Calculated properties

trigonal Pb₂SrTeSe₂ (P3̄m1, No. 164) by r2SCAN+rVV10 => bulk modulus 48 GPa
rhombohedral Al₂₅Ti₃ (R3̄m, No. 166) by DFT (r2SCAN) => bulk modulus 103 GPa
cubic Mg₂SiS₄ (Fd3̄m, No. 227) by r2SCAN+rVV10 => bulk modulus 85 GPa
triclinic In₂Li₉N₅ (P1̄, No. 2) by DFT (r2SCAN) => bulk modulus 77 GPa
tetragonal MnTbSi (P4/nmm, No. 129) by DFT (r2SCAN) => bulk modulus 86 GPa
LaRh3O6 (C2/m) by DFT (r2SCAN) => bulk modulus 140 GPa
triclinic Ti₃Hf₂GaBiPbO₁₆ (P1̄, No. 2) by r2SCAN+rVV10 => bulk modulus 175 GPa
YZrOs4 (P63mc) by DFT (r2SCAN) => bulk modulus 250 GPa
monoclinic BiBa₅I₅ (C2/m, No. 12) by r2SCAN+rVV10 => bulk modulus 20 GPa
orthorhombic Al₃ZrY₅Si₆ (Imm2, No. 44) by DFT (r2SCAN) => bulk modulus 99 GPa
tetragonal AuTa₂Hf (P4/nmm, No. 129) by DFT (r2SCAN) => bulk modulus 173 GPa
Sc4RuBr6 (Pbam) by r2SCAN+rVV10 => bulk modulus 24 GPa
tetragonal ZrIn₂CdS₆ (I4₁/amd, No. 141) by r2SCAN+rVV10 => bulk modulus 58 GPa
tetragonal Nb₁₃Ba₄RbO₂₂ (I4mm, No. 107) by DFT (r2SCAN) => bulk modulus 166 GPa
monoclinic Cd₂Pb₃S₃F₄ (C2, No. 5) by DFT (r2SCAN) => bulk modulus 42 GPa
monoclinic Sc₁₄K₄Se₂₁ (C2/m, No. 12) by DFT (LDA) => bulk modulus 44 GPa